With DFT (PBEsol), we obtain for the (10-10) surface of Mg2RhAl3 [P63/mmc] (4.5 Å film) a mean density of states in a window of roughly ±0.2 eV centred on E_F of 0.621 states/eV per atom.
Calculations on Ru₅Ir₆Co [Immm, orthorhombic] with PBEsol+DMFT yield a calculated E_g of 0.0 eV.
Calculations on a neutral In antisite on the P site (In_P) (site 1 of 7) in In₇GaP₇Sb [Cm, monoclinic] (supercell size: 32 atoms, reference: pure elements) with DFT (r2SCAN) (remark: doubtful) yield a defect formation energy of 2.3 eV.
With r2SCAN+D3(BJ)-ATM, we obtain for a neutral Cu vacancy (V_Cu) (site 2 of 3) in PtCu₃ [C2/m, monoclinic] (32-atom supercell, Cu-rich conditions) (remark: doubtful: it includes the strain energy of another functional's geometry) a defect formation energy of 1.4 eV.
With DFT (r2SCAN), we obtain for a substitutional Pb impurity at the Ta site (Pb_Ta) in TaNbRu₆ [I4/mmm, tetragonal] (1/4 substitution) a substitution energy E_sub of 3.0 eV.
With hybrid DFT (HSE06), we obtain for a substitutional B impurity at the C site (B_C) (next to 3 Mo and 3 Ti) in Ti₅Mo₃C₂N₂ [C2, monoclinic] (1/6 substitution) a substitution energy E_sub of 0.6 eV.
Calculations on CsBi₂F₇ [Cmmm, orthorhombic] with DFT (PBEsol) yield an incompressibility of 50 GPa.
Calculations on Mn₁₅VB₁₆ [P1, triclinic] with DFT (PBEsol) yield a mean density of states in a window of roughly ±0.4 eV centred on E_F of 0.742 states/eV per atom, a spin polarization near the Fermi level of 25.97 % and a largest on-site spin moment of 1.558 μB.
Calculations on the neutral Sn self-interstitial (Snᵢ) in Sn₄Bi₂P [R3̄m, rhombohedral] (supercell size: 28 atoms, reference: pure elements) with r2SCAN+SOC (remark: doubtful) yield a defect formation energy of 1.2 eV.
With GW (G0W0@r2SCAN), we obtain for a (100)-oriented surface of Ag₂Al₂SSe₃ [C2, monoclinic] (d_slab = 5.4 Å) a calculated E_g of 3.9 eV.
With PBEsol+D3, we obtain for the (10-10) surface of Cs2LaAgI6 [P-3m1] (7.2 Å film) (remark: doubtful: it includes the strain energy of another functional's geometry) a surface energy per unit area of 0.2 J/m2.
Calculations on a substitutional As impurity at the Si site (As_Si) (next to 4 Si) in SiSn [I4̄, tetragonal] (1/15 substitution) with hybrid DFT (HSE06) yield a calculated maximum gap around the Fermi energy of 0.870 eV and a calculated HOMO-LUMO gap of 0.000 eV.
With DFT (PBEsol), we obtain for a substitutional Sn impurity at the As site (Sn_As) (9-fold site) in CaRh₆As₄ [P6̄m2, hexagonal] (1/12 substitution) a substitution energy E_sub of 0.6 eV.
With hybrid DFT (HSE06), we obtain for Zr₃C₂O [C2/m, monoclinic] (remark: doubtful: it includes the strain energy of another functional's geometry) a ΔE_f of -1.7 eV/atom.
Calculations on a (100)-oriented slab of Ni₂AuGa (thickness: approx. 9 Å, indexing: ordered cell, substitution: Pd for outermost Ni) with hybrid DFT (HSE06) yield a mean density of states in a window of roughly ±0.2 eV centred on E_F of 0.313 states/eV per atom.
Calculations on a two-dimensional crystal of Nb₂WMo₂S₁₀ [Cm, monoclinic] (2-layer stack) with vdW-DF2 yield a WF of 6.1 eV.
With DFT (r2SCAN), we obtain for a neutral W vacancy (V_W) in WMn₂ [Fd3̄m, cubic] (supercell of 24 atoms) a mean outward NN displacement Δr around the defect of -0.046 Å and a maximum host-atom displacement of 0.063 Å.
With hybrid DFT (HSE06), we obtain for a substitutional Bi impurity at the Sn site (Bi_Sn) (next to 1 Ge and 3 Sn) in Sn₅Ge₇ [P3, trigonal] (1/15 substitution) a mean density of states in a window of roughly ±0.4 eV centred on E_F of 0.165 states/eV per atom.
Calculations on Pb substituting for In in InGa2AlP4 [Pm] (1 in 4) with hybrid DFT (HSE06) yield a calculated maximum gap around the Fermi energy of 1.196 eV and a calculated HOMO-LUMO gap of 0.000 eV.
With DFT (PBEsol), we obtain for ScPd₇As₂ [I4/mmm, tetragonal] a C33 of 206.2 GPa, a C44 of 68.31 GPa, a Poisson's ratio (Voigt–Reuss–Hill average) of 0.365, a polycrystalline longitudinal elastic wave velocity v_l of 4.840 km s⁻¹, a polycrystalline shear wave velocity of 2.229 km s⁻¹ and a θ_D from elastic constants of 297.1 K.
In the lab, MgSe (zincblende, F-43m) shows a band gap of 4.0 eV. With LC-ωPBE, we obtain for NaCl-type magnesium selenide a calculated maximum gap around the Fermi energy of 7.830 eV and a calculated HOMO-LUMO gap of 7.830 eV.
With PET-OMAD-S (machine-learned potential), we obtain for Sc₁₀Ga₃As₃ [P6̄2m, hexagonal] an arithmetic mean of the Voigt and Reuss shear moduli of 60.20 GPa, a polycrystalline Young's modulus (Hill) of 144.6 GPa, a C11 of 179.4 GPa, a C12 of 49.27 GPa, a C13 of 35.16 GPa and a C33 of 135.7 GPa.
With DFT (r2SCAN), we obtain for the (100) surface of RbKPtTe2 [Imm2] (8.0 Å film) a WF of 3.5 eV.
Calculations on Ba2Zn4AlSn3 [P-4m2] with r2SCAN+SOC yield a mean density of states in a window of roughly ±0.4 eV centred on E_F of 0.278 states/eV per atom.